Simulation summary

## breakup of the free negative ion TaO(OH)3⁻ into Ta(OH)3 and O⁻ fragments
ωB97M-V//ωB97X-D3(BJ) results
remark: not checked against measurements; the ion is at best metastable
D(0 K): 6.20 eV

## the gas-phase dissociation SiCl2Br2⁻ → SiClBr2⁻ + Cl
ωB97M-V//ωB97X-D3(BJ) results
remark: not checked against measurements
D(0 K): 2.53 eV

## removal of one neutral chlorine atom from gaseous CdCl2⁻ to leave CdCl⁻
ωB97M-V//ωB97X-D3(BJ) results
remark: not checked against measurements
D(0 K): 3.15 eV

## gas-phase dissociation Mo(MeCp)(CO)(NO)⁻ → Mo(CO)(NO) + MeCp⁻
ωB97M-V//ωB97X-D3(BJ) results
remark: not checked against measurements; the double hybrid and the other functionals disagree; a ground state's spin is unsure
D(0 K): 4.41 eV

## the gas-phase dissociation Au(CO)⁺ → Au + CO⁺
ωB97M-V//ωB97X-D3(BJ) results
remark: not checked against measurements
D(0 K): 7.33 eV

## removal of one neutral chlorine atom from gaseous MoO2HCl⁻ to leave MoO2H⁻
ωB97M-V//ωB97X-D3(BJ) results
remark: not checked against measurements
D(0 K): 4.68 eV

## gas-phase dissociation Cu(acac)(NH3)⁻ (in loosely held pieces) → Cu(NH3) + acac⁻, acac: acetylacetonato
ωB97M-V//ωB97X-D3(BJ) results
remark: not checked against measurements; the ion is at best metastable; a dipole-bound anion wouldn't show in this basis
D(0 K): 0.75 eV

## gas-phase dissociation Et2S2⁻ → CH3CH2S⁻ + CH3CH2S, parent molecule: diethyl disulfide
ωB97M-V//ωB97X-D3(BJ) results
remark: not checked against measurements
D(0 K): 1.06 eV

## removal of one neutral bromine atom from gaseous SrBr2⁻ to leave SrBr⁻
ωB97M-V//ωB97X-D3(BJ) results
remark: not checked against measurements
D(0 K): 4.15 eV

## the gas-phase dissociation Si2H5(NiPr2)⁺ → NiPr2 + Si2H5⁺, parent molecule: (diisopropylamino)disilane
ωB97M-V//ωB97X-D3(BJ) results
remark: not checked against measurements
D(0 K): 3.68 eV

## unimolecular decomposition of the free C3F3 cation to F + CFCCF⁺, parent molecule: trifluoropropargyl radical
ωB97M-V//ωB97X-D3(BJ) results
remark: not checked against measurements
D(0 K): 5.59 eV

## gas-phase O atom loss from MgO⁺ to form Mg⁺
ωB97M-V//ωB97X-D3(BJ) results
remark: not checked against measurements
D(0 K): 2.24 eV

## gas-phase dissociation SiH3(Me-amd)⁺ (rearranged) → SiH2(Me-amd)⁺ + H, Me-amd: N,N'-dimethylacetamidinato
ωB97M-V//ωB97X-D3(BJ) results
remark: not checked against measurements
D(0 K): 0.92 eV

## gas-phase dissociation SeMe(CF3)⁻ (in loosely held pieces) → SeMe + CF3⁻
ωB97M-V//ωB97X-D3(BJ) results
remark: not checked against measurements
D(0 K): 1.15 eV

## the gas-phase dissociation HfMeF2⁺ → HfMeF + F⁺
ωB97M-V//ωB97X-D3(BJ) results
remark: not checked against measurements; the spin-orbit correction may lower a closed shell slightly too much
D(0 K): 16.91 eV

## loss of O⁻ from the loosely bound SO(OH)2⁻ complex to give S(OH)2 in the gas phase, parent molecule: sulfurous acid
ωB97M-V//ωB97X-D3(BJ) results
remark: not checked against measurements
D(0 K): 5.32 eV

## unimolecular decomposition of the free WCl3Br2 cation to Br + WCl3Br⁺
ωB97M-V//ωB97X-D3(BJ) results
remark: not checked against measurements; far from the other functionals
D(0 K): 1.41 eV

## gas-phase dissociation SnMe3F⁺ → SnMe2F⁺ + CH3
ωB97M-V//ωB97X-D3(BJ) results
remark: not checked against measurements
D(0 K): 0.81 eV

## gas-phase dissociation Ti(NMe2)3⁻ → Ti(NMe2)2⁻ + NMe2
ωB97M-V//ωB97X-D3(BJ) results
remark: not checked against measurements; a ground state's spin is unsure
D(0 K): 3.21 eV

## the gas-phase dissociation Rh(PMe3)⁻ → Rh⁻ + PMe3
ωB97M-V//ωB97X-D3(BJ) results
remark: not checked against measurements; unsure, as CCSD(T) disagrees; an atom's spin-orbit lowering may be too small; more diffuse functions might bind the anion more; the ion is at best metastable
D(0 K): 1.20 eV

## the gas-phase dissociation InMe(NMe2)⁻ → In(NMe2)⁻ + CH3
ωB97M-V//ωB97X-D3(BJ) results
remark: not checked against measurements
D(0 K): 2.32 eV

## gas-phase dissociation MoO2Cl(OMe)⁺ → MoOCl(OMe)⁺ + O
ωB97M-V//ωB97X-D3(BJ) results
remark: not checked against measurements
D(0 K): 3.59 eV

## the gas-phase dissociation MoMe(CO)3⁺ → Mo(CO)3⁺ + CH3
ωB97M-V//ωB97X-D3(BJ) results
remark: not checked against measurements
D(0 K): 2.34 eV

## unimolecular decomposition of the free AlH2Br cation to H + AlHBr⁺
ωB97M-V//ωB97X-D3(BJ) results
remark: not checked against measurements
D(0 K): 0.41 eV